DFT results

We ran DD-RSH-CAM on Cl on O's site in monoclinic ZrO2 (P21/c) (on the 4e site with 3 Zr + 1 O neighbours at a mean 2.21 Å) (remark: a lower state may be missing; a further charge may be stable; this method missed its lab check) and found that its q_max (stable charge states) is 1 e and its lower limit of the stable charge states is -1 e.
When an Ir-on-Si substitution in N2 O1 Si2 (Cmc21, #36) is calculated with HSE06, the q_max (stable charge states) is 1 e and the lower limit of the stable charge states is -4 e.
When a K-on-Si substitution in 4H-SiC (at the 2a Wyckoff position with 4 C nearest neighbours, average distance 1.88 Å) is calculated with r2SCAN with HSE06 band edges, the q_max (stable charge states) is 1 e and the lower limit of the stable charge states is -3 e.
We ran r2SCAN with HSE06 band edges on interstitial W in α-Al2O3 (R-3c) (remark: a lower state may be missing) and found that its q_max (stable charge states) is 6 e and its lower limit of the stable charge states is -2 e.
When S on O's site in B-Nb2O5 (C2/c) (on the 8f site with 2 Nb neighbours at a mean 1.94 Å) is calculated with DD-RSH-CAM (remark: a further charge may be stable), the q_max (stable charge states) is 6 e and the lower limit of the stable charge states is 0.00 e.
When a Si interstitial in Hf1 O2 (Pca21, #29) is calculated with r2SCAN with HSE06 band edges (remark: a lower state may be missing; a further charge may be stable), the q_max (stable charge states) is 4 e and the lower limit of the stable charge states is -4 e.
We ran HSE06 on a S-on-N substitution in Al3 N4 Y1 (Cm, #8) (atomically ordered alloy, substitution at the 2a Wyckoff site, 4 neighbouring Al atoms, average site–Al distance 2.02 Å) (remark: this method missed its lab check) and found that its q_max (stable charge states) is 1 e and its lower limit of the stable charge states is 0.00 e.
When a Ti-on-In substitution in wurtzite InN is calculated with DD-RSH-CAM (remark: a further charge may be stable; this method missed its lab check), the q_max (stable charge states) is 1 e and the lower limit of the stable charge states is 0.00 e.
When an O interstitial in zinc-blende ZnSe (F-43m, #216) is calculated with HSE06 (remark: a further charge may be stable; a lower state may be missing; this method missed its lab check), the q_max (stable charge states) is 0.00 e and the lower limit of the stable charge states is -2 e.
When a Zn-on-In substitution in Al1 As4 In3 (P-43m, #215) (ordered phase of the alloy) is calculated with HSE06 (remark: not checked against measurements), the q_max (stable charge states) is 0.00 e and the lower limit of the stable charge states is -1 e.
We ran r2SCAN+rVV10 with HSE06 band edges on a P-on-Mo substitution in 3R-MoS2 (R3m, #160) (remark: this method missed its lab check) and found that its q_max (stable charge states) is 0.00 e and its lower limit of the stable charge states is -1 e.
When a H-on-F substitution in alpha-AlF3 is calculated with HSE06, the q_max (stable charge states) is 2 e and the lower limit of the stable charge states is 0.00 e.
We ran HSE06 on a Li-on-Si substitution in β-Si3N4 (remark: the carriers may be the host's own; a charge may not be stable) and found that its q_max (stable charge states) is 3 e.
We ran DD-RSH-CAM on a C interstitial in argutite (GeO2) (remark: a further charge may be stable; a lower state may be missing; this method missed its lab check) and found that its q_max (stable charge states) is 4 e and its lower limit of the stable charge states is 0.00 e.
When Al on Sr's site in cubic SrTiO3 (Pm-3m) is calculated with DD-RSH-CAM (remark: this method missed its lab check), the q_max (stable charge states) is 1 e and the lower limit of the stable charge states is 0.00 e.
When Al-for-S substitution in a freestanding 1T-phase SnS2 monolayer is calculated with dielectric-dependent range-separated hybrid r2SCAN (remark: a further charge may be stable), the upper end of the range of stable charges is 0.00 e and the lower limit of the stable charge-state range is -2 e.
When C on S's site in 2H-WS2 (P63/mmc) is calculated with DD-RSH-CAM (remark: a further charge may be stable), the q_max (stable charge states) is 0.00 e and the lower limit of the stable charge states is -1 e.
When a Co-on-In substitution in Al7 In1 N8 (Cm, #8) (ordered phase of the alloy) is calculated with HSE06 (remark: this method missed its lab check), the q_max (stable charge states) is 1 e and the lower limit of the stable charge states is -1 e.
When a Cr-on-Ti substitution in rutile TiO2 (P42/mnm, #136) is calculated with HSE06 (remark: this method missed its lab check), the q_max (stable charge states) is 2 e and the lower limit of the stable charge states is -2 e.
We ran r2SCAN+rVV10 with HSE06 band edges on a S-on-Sb substitution in GaSb-I (remark: a further charge may be stable; this method missed its lab check) and found that its q_max (stable charge states) is 1 e and its lower limit of the stable charge states is 0.00 e.
When a Zn interstitial in Cu2 O1 (Pn-3m, #224) is calculated with r2SCAN with HSE06 band edges (remark: a lower state may be missing; the guest may have taken a host atom's site; a further charge may be stable), the q_max (stable charge states) is 2 e.
When a Ge-on-B substitution in Al7 B1 N8 (Cm, #8) (ordered phase of the alloy) is calculated with DD-RSH-CAM (remark: this method missed its lab check), the q_max (stable charge states) is 1 e and the lower limit of the stable charge states is -1 e.
We ran HSE06 on a Ca-on-Ga substitution in wurtzite GaN (remark: a charge may not be stable; a lower state may be missing; a further charge may be stable; not checked against measurements) and found that its q_max (stable charge states) is 1 e and its lower limit of the stable charge states is -1 e.
We ran DD-RSH-CAM on a Mo interstitial in zinc-blende AlAs (remark: a lower state may be missing; a charge may not be stable; this method missed its lab check) and found that its q_max (stable charge states) is 3 e.